Simulation summary

Calculations on Ir thermal ALD on Ir(111) with Ir(CH2CHCH2)(CO)3 as the precursor and CH3CH(CH3)OH as the co-reactant (doses: 10 Pa for 2 s then 100 Pa for 10 s, with 5 s purges) with a mean-field microkinetic model on optB88-vdW//rev-vdW-DF2 (worse than guessing on published processes) (remark: this model missed its lab check; the model has no sink for the precursor's carbon, so any that stays limits growth; unlimited, CVD-like growth from an endless supply of gas, with solid C favoured) yield a net growth per cycle (GPC) of Ir at 100 °C of 2.9 atoms/nm², a net growth per cycle (GPC) of Ir at 300 °C of 14 atoms/nm² and a net growth per cycle (GPC) of Ir at 400 °C of 1400 atoms/nm².